DFT results

compound & space group & system & theory & result \\
\hline
Pd₃PtMg₂ & Cmmm & V(Pd)⁰ center (next to 4 Mg, 4 Pd and 4 Pt), 36-atom simulation cell, with respect to the elemental phases & DFT-PBEsol & energy of formation 1.60 eV \\
PdNi₃FeZr & R3m & - & EAM (force field) & Hill shear modulus 64.24 GPa; polycrystalline Young's modulus (Hill) 173.1 GPa; highest Γ-point phonon frequency of the simulation cell 404.8 cm⁻¹; VRH Poisson's ratio 0.348; speed of sound (longitudinal, polycrystalline) 5.548 km/s; polycrystalline shear wave velocity 2.682 km/s \\
Cu₂Ni₂Co & P-3m1 & - & PET-OMat-S (machine-learned potential) & elastic constant C44 58.31 GPa; VRH Poisson's ratio 0.315; speed of sound (longitudinal, polycrystalline) 5.479 km/s; polycrystalline shear wave velocity 2.850 km/s; Debye temperature derived from elastic moduli 424.8 K \\
BiHgBaNa & F-43m & - & PET-MAD-S 1.6+D3(BJ) (machine-learned potential) & B0 25 GPa \\